α-titanium, interstitial He diffusion, path: the lowest for long-range travel by r²SCAN (remark: a rival form or path lies close; the same calculation in PBEsol missed its lab check) → migration volume (positive if pressure raises the barrier) 0.1 Å³, dE_m/dε for in-plane biaxial strain, (001) plane (ε > 0 in tension) -27 meV/%, min. dE_m/dε over orientations (uniaxial stress ∥ [100], tensile ε > 0) -17 meV/%, upper limit over orientations of the slope of hopping barrier versus tensile strain, uniaxial loading along [100] 8 meV/%
Si2H6* → 2 SiH3* on Si-terminated C54 TiSi2(111) with 10.3 CH3/nm² preadsorbed, 1.36 nm² cell by optB88-vdW//rev-vdW-DF2 (remark: the same calculation in rev-vdW-DF2 missed its lab check on clean surfaces' barriers; the layer has a lower arrangement that the search missed; the barrier may be too high, as the path starts above the reactants' lowest state; the surface itself rearranges; the program warned about an electronic state; counts from the reactant's rearranged layer; the top may be too high, as its layer is in a higher form than the reactant's; may include a further rebuilding of the surface; the barrier may be too low, as DFT didn't follow the whole path) → TS energy vs. gas-phase reactant 3.11 eV
amorphous multicomponent oxide with In, Ga and Zn cations in a mole ratio of 1:3:6, Zn atom (bonded to 5 O at 1.93 to 2.41 Å), defect-free, quenched sample 6 by HSE06 on r2SCAN geometries (remark: such values missed their lab check; a learned potential made the glass) → electric quadrupole interaction constant C_Q(⁶⁷Zn) 18.4 MHz
zinc-blende InP (space group F-43m), Ge on P's site, charge 0, spin 1/2, about C1 symmetry, nucleus: P with 4 In at 2.56 to 2.58 Å, 4.19 Å from the atom with the most spin by PBEsol on HSE06 geometries (remark: sensitive to the k-mesh; the isotropic part lacks core polarization; in a test radical the isotropic part was over 25% off the all-electron value) → ³¹P Fermi contact hyperfine constant 27.5 MHz, ³¹P anisotropic hyperfine coupling constant b (A∥ = a + 2b) 21.3 MHz
reaction Ir(Me-amd)(CO)2* + O* → Ir(Me-amd)(CO)* + CO2* on Ir(111) precovered with 7.4 O per nm², 1.61 nm² cell, Me-amd: N,N'-dimethylacetamidinate by RPBE//rev-vdW-DF2 (remark: the barrier may be too high, as the path starts above the reactants' lowest state; the barrier may be too low, as DFT didn't follow the whole path; DFT didn't follow the whole path) → transition-state energy relative to the separately adsorbed reactants 1.50 eV
a free-standing (111) film of 5 cation layers cut from polar orthorhombic (Pca21) Hf0.5Zr0.5O2, polar axis c, Hf and Zr in alternate planes, with 4 × (O added as a peroxide) on each face per 45 Å² cell by r2SCAN+rVV10 (remark: not checked against measurements) → mean cation–O bond length for 3-coordinate O on the negatively polarized surface 2.08 Å, mean Bader charge on O atoms coordinated to 3 cations on the negatively poled surface -1.30 e, mean cation–O bond length for 4-coordinate O on the negatively polarized surface 2.21 Å, mean Bader charge on O atoms coordinated to 4 cations on the negatively poled surface -1.33 e, mean Bader charge of peroxide O bound to 2 cations (at the polarization's negative face) -0.63 e
clean AlN(11-20), reaction Zn(C2H5)2(g) → ZnC2H5* + C2H5* (dissociative adsorption; ZnC2H5 goes to the N atom and C2H5 to the Al atom) at two bonded surface atoms (bare Al and bare N), 1.07 nm² cell by r2SCAN+rVV10 (remark: its k-points omit Γ, so the gap may be too wide; the path is probably at a poor site) → calculated final-state thin-slab band gap (products adsorbed, surface states included) 3.10 eV
(101) face of α-cristobalite (SiO2) bearing 4.9 single silanols (≡Si–OH) per square nanometre, reaction O-WCl5* + NH3 → O-WCl4(NH2)* + HCl (co-reactant's ligand exchange; following O-H* + WCl6 → O-WCl5* + HCl; the grafted W is bonded to one O of the surface), 1.63 nm² cell by HSE06-D3(BJ)//r2SCAN+rVV10 (remark: r2SCAN+rVV10 missed its lab check on barriers) → forward barrier from the adsorbed state 1.09 eV, TS energy relative to isolated reactants 0.42 eV, E(TS) − E(adsorbed products) 0.81 eV
β-Si3N4(0001) slab with 6.0 F and 6.0 NH per nm² on its surface, Zr atom (bonded to 4 Cl, and to F of the surface) of intact adsorbed ZrCl4, coverage 0.67 per nm² by r2SCAN ΔSCF on r2SCAN+rVV10 geometries (remark: not checked against measurements; less sure for a transition metal in a compound) → Zr 3d5/2 BE shift, initial-state part (reference: Zr bonded to 4 Cl in gas-phase ZrCl4) -0.23 eV
reaction SiH2I2* → SiH2I* + I* on Si-terminated CoSi2(111) precovered with 3.6 CO per nm², 1.12 nm² cell by RPBE//rev-vdW-DF2 (remark: not checked against measurements) → reaction energy with each species adsorbed separately -0.26 eV
monoclinic ZrO2 (space group P21/c), Si on Zr's site next to Y on Zr's site, charge -1, C1 symmetry, local vibrational mode: the 2nd highest of 3 by RPBE at r2SCAN's lattice (remark: its lab check passed, but had no case like this) → vibrational frequency in the harmonic approximation 873 cm^-1
amorphous In-Zn oxide (In:Zn = 2:1), O atom (bonded to 4 In; 3.80 Å from the defect) at an O vacancy holding one H (charge -1; as H on metal; the missing O was bonded to 2 In and 2 Zn; nearest metals Zn at 1.8 Å, In at 1.8 Å, Zn at 2.3 Å, In at 2.3 Å and Zn at 3.3 Å) by r²SCAN (remark: such values missed their lab check; a learned potential made the glass; the structure isn't a minimum in HSE06; it may ionize in a larger cell; metals trap two of the electrons, and in HSE06 such forms are almost never as stable as charge +1) → ¹⁷O quadrupole coupling C_Q (eQV_zz/h) -1.70 MHz, quadrupolar asymmetry 0.88
α-alumina (space group R-3c, no. 167), W in an interstitial position (W_i), net spin 1 μB at charge +1 and 0 μB at charge 0 by DD-r2SCAN → total mass-weighted distortion ΔQ (+1/0) 1.03 amu^½ Å, peak atomic displacement for the +1/0 charge-state pair 0.07 Å
Rh segregated to the coincidence interface between Mo(001) and TiN(001), one solute atom per 0.79 nm², matched at 8:9 surface cells, rotated by 45°, TiN strained by -0.7% and -0.7% by RPBE (remark: not checked against measurements; an idealized interface, with no sites tried inside the TiN) → segregation energy at the most stable site, relative to a substitutional site in bulk Mo (negative = favorable segregation) -2.33 eV
a single Sn adatom on Si(100)-(2×1), with one H on each dimer atom by GGA-PBEsol (remark: the same calculation in r2SCAN+rVV10 missed its lab check on metal adatoms) → adsorption energy relative to the free atom (negative = bound) -2.287 eV
amorphous InZnO_x (In/Zn = 1/5), Zn atom (neighbours O at 1.88, 1.93 and 2.02 Å; nearest metal In at 2.79 Å; 2.87 Å from the defect) at an O vacancy holding one H (charge 0; as H on metal; the missing O was bonded to 2 In and 1 Zn; nearest metals Zn at 2.0 Å, In at 2.1 Å, In at 2.6 Å, Zn at 2.8 Å and Zn at 3.0 Å) by LAK on r2SCAN geometries (remark: a learned potential made the glass; it may ionize in a larger cell; this form is never the stable one in HSE06) → s-like net spin within the atom's PAW radius 0.049 electrons, p-projected spin density integrated over the atomic PAW sphere 0.062 electrons, d-orbital spin population in the atom's PAW sphere 0.009 electrons
reaction vtms* → Si(CH3)3* + CH2CH* on Al/Cu-terminated θ-CuAl2(101), vtms: vinyltrimethylsilane, SiC5H12 by rev-vdW-DF2 (remark: this method missed its lab check; the surface itself rearranges) → reaction barrier measured from the adsorbed reactant 1.19 eV, TS energy vs. gas-phase reactant 0.30 eV
amorphous Ga-Zn oxide (Ga:Zn = 1:1), O atom (bonded to 1 Ga and 3 Zn at 1.86 to 2.25 Å), defect-free, quenched sample 7 by HSE06 on r2SCAN geometries (remark: such values missed their lab check; a learned potential made the glass) → ¹⁷O quadrupole coupling C_Q (eQV_zz/h) 2.43 MHz
HfO2 (space group Pca21), F on O's site next to La on Hf's site, charge -1, spin 1/2, on the O site with 3 Hf at a mean 2.10 Å, about C1 symmetry, nucleus: Hf with 7 O at 2.06 to 2.22 Å, 3.36 Å from the atom with the most spin by PBEsol on HSE06 geometries (remark: this charge is never the stable one; the electron may be partly the host's own) → spin-up minus spin-down electron count in the atom's Voronoi cell 0.024 electrons
the reaction CH3CH(CH3)OH* → CH3CH(CH3)O* + H* on Ru(0001) precovered with 0.6 cymene per nm², 1.59 nm² cell, cymene: p-cymene by harmonic transition-state theory on rev-vdW-DF2 (remark: this method missed its lab check on clean surfaces' barriers; may be too fast, as any rise to the separated fragments isn't counted) → log₁₀ of the forward rate constant kf (s⁻¹) at 200 °C 8.2, log₁₀ of the forward rate constant kf (s⁻¹) at 300 °C 9.0, log₁₀ of the forward rate constant kf (s⁻¹) at 400 °C 9.6
Si3N4 on polar GaN surfaces, Si atom (bonded to 3 N at 1.75 to 1.85 Å and 2 Si at 2.28 to 2.47 Å; 1.3 Å from the defect's centre; 4.7 Å into the amorphous Si3N4 from the interface at the N face (000-1) of GaN) at an N vacancy (charge -1; 5.3 Å into the amorphous Si3N4 from the interface at the N face (000-1) of GaN) in a stack by HSE (remark: one small model of the interface) → silicon partial atomic charge (IAO scheme, ground state) 0.90 e
shorted metal-ferroelectric-metal structure of Pca2_1 ZrO2(001) with Ti-terminated TiN(111) as top and bottom electrodes, 8 cation planes thick, rock-salt TiN strained to fit the film, abrupt single-domain model, polarization counted from cubic fluorite, with 1/2 O removed and 1/2 F added for each outermost cation at its top interface, polarized toward the top interface, at the interface that the polarization points toward by r2SCAN+rVV10 (remark: not checked against measurements; the film reconstructed here) → vertical distance between the outermost film cations and the electrode's surface plane 2.62 Å, rumpling of the electrode's first atomic plane 0.19 Å, Q_Bader/A of the electrode's nearer half 3.84 e/nm², average Bader charge of the film's outermost F atoms -0.84 e, average Bader charge of the film's outermost O atoms -1.44 e, furthest extent of the film's fluorine beyond its last cation layer towards the electrode 0.70 Å
amorphous GaZnO_x (Ga/Zn = 1/2), O atom (bonded to 3 Zn; 2.64 Å from the defect) at an O vacancy holding one H (charge -1; as H on metal; the missing O was bonded to 1 Ga and 3 Zn; nearest metals Zn at 1.3 Å, Ga at 1.7 Å, Zn at 2.0 Å, Zn at 2.1 Å and Zn at 3.2 Å) by r²SCAN (remark: not checked against measurements; a learned potential made the glass; it may ionize in a larger cell; metals trap two of the electrons, and in HSE06 such forms are almost never as stable as charge +1; without the cell's charged background, about 0.2 eV higher per unit of positive charge; with the core hole its sign may differ) → initial-state O 1s core-level shift (CLS) from the mean O binding energy in the defect-free film -0.64 eV, initial-state ΔBE(O 1s) vs. the same atom without the defect -0.11 eV
a single Na adatom on Ge(100)-(2×1), with one H on each dimer atom by HSE06+D3(BJ)//r2SCAN+rVV10 (remark: the same calculation in r2SCAN+rVV10 missed its lab check on metal adatoms; it lies within the top layers, so is no ordinary adatom; may depend on the cell and k-mesh) → adsorption energy relative to the free atom (negative = bound) -1.024 eV
adsorbate-free GaP(110), etch step ClF3(g) → Cl (on 1 P) + F (on 1 Ga and 1 P) + 2 F (each on 1 Ga), with the surface's Ga-P parted (ClF3 breaking its Cl-F bond), 1.25 nm² cell by r2SCAN+rVV10 → ΔZPE of reaction (separated reactants → product) 0.00 eV
cubic WN (tungsten mononitride) (space group Pm-3m, no. 221), interstitial B diffusion, at the highest saddle for diffusion in three dimensions, B next to 1 N by r²SCAN → nearest B–N separation 1.48 Å, distance between the B atom and the closest W site of the perfect lattice 1.52 Å, boron hopping distance 2.52 Å
breaking of the Si-N bond of Si(OSiH3)(NH2)2-NHSiH3 by HF together with HCl in water (silicon oxynitride cluster model), 3 further explicit waters, etchant at 1 mol/L, its parts already together, associative path by PBE0-D3(BJ)/SMD//B3LYP-D4 (remark: this method missed its lab check) → free energy of the pre-reaction complex with respect to the isolated reactants at 25 °C -35.6 kJ mol⁻¹, G_rel of the 1st TS (Si–F formation with 4-fold H transfer, 25 °C, separated reactants as reference) -6.9 kJ mol⁻¹, G(first intermediate, adduct) − G(separated reactants) at 25 °C -90.4 kJ mol⁻¹, ΔG of TS2 vs. separated reactants (Si–O formation, 25 °C) -56.5 kJ mol⁻¹, Gibbs free energy of the second intermediate (adduct) relative to the separated reactants at 25 °C -88.9 kJ mol⁻¹, Gibbs free energy change at 25 °C from the separated reactants to the third transition state (3 H transfers) -64.9 kJ mol⁻¹
aqueous cleavage of the Si-C bond of Si(OH)F2-CH2SiH3 (a cluster model of SiC or SiCO) by water (helped by ethylenediamine), 3 further explicit waters, etchant at 1 mol/L, associative path by PBE0-D3(BJ)/SMD//B3LYP-D4 (remark: this method missed its lab check) → free energy of the pre-reaction complex with respect to the isolated reactants at 25 °C -16.2 kJ mol⁻¹, G_rel of the Si–O bond-forming, H-transfer transition state TS1 (25 °C, zero at separated reactants) 44.5 kJ mol⁻¹, ΔG of the adduct intermediate with respect to the separate reactants at 25 °C -12.3 kJ mol⁻¹, relative Gibbs energy of TS2 at 25 °C (Si-C cleavage and 2 H transfers, separated reactants = 0) 115.0 kJ mol⁻¹, free energy of the product complex with respect to the isolated reactants at 25 °C -89.6 kJ mol⁻¹
a single Ir adatom on Au(111) under 1.5% of biaxial tension by transition-state theory on RPBE with r2SCAN+rVV10's prefactor (remark: not checked against measurements; functionals disagree on its spin) → surface-diffusion hop rate per path, lowest-barrier direction, 25 °C 1.6e+10 s⁻¹, surface-diffusion hop rate per path, lowest-barrier direction, 100 °C 4.5e+10 s⁻¹
zinc-blende GaAs (space group F-43m), S on As's site next to a vacancy of Ga, charge -1, spin 1/2, about Cs symmetry, nucleus: As with 4 Ga at 2.45 to 2.47 Å, 4.17 Å from the atom with the most spin, mean of 2 alike by HSE (remark: rough, as it's sensitive to the k-mesh) → quadrupole coupling constant e²qQ/h of ⁷⁵As 9.84 MHz, η_EFG 0.07
shorted metal-ferroelectric-metal structure of Pca2_1 Hf0.5Zr0.5O2(001) with W(110) as top and bottom electrodes, 8 cation planes thick, ordered alloy, bcc W strained to fit the film, abrupt single-domain model, polarization counted from cubic fluorite, polarized from bottom to top, with one added H atom between cation planes 3 and 4 from the bottom, one per 79 Å², neutral cell, planes counted from the interface that the polarization points away from by r2SCAN+rVV10 (remark: not checked against measurements) → Fermi-level density of states of cation layer 1 0.12 per eV per cation, Fermi-level density of states of cation layer 2 0.0074 per eV per cation, Fermi-level density of states of cation layer 3 0.00041 per eV per cation, Fermi-level density of states of cation layer 4 3.1e-05 per eV per cation, Fermi-level density of states of cation layer 5 5.8e-05 per eV per cation, Fermi-level density of states of cation layer 6 0.00064 per eV per cation
orthorhombic Si2N2O (disilicon dinitride oxide) (space group Cmc2_1, no. 36), Al–Al defect pair (AlSi–AlSi), charge +1, spin 3/2, about C1 symmetry, nucleus: O with 2 Si at 1.61 to 1.65 Å, 4.16 Å from the atom with the most spin by HSE → smallest-magnitude principal value of the ¹⁷O hyperfine tensor -2.05 MHz, principal component of A(¹⁷O) with the second-largest magnitude -2.09 MHz, oxygen-17 hyperfine interaction tensor eigenvalue farthest from zero -7.81 MHz, core contribution to the ¹⁷O Fermi contact term 1.45 MHz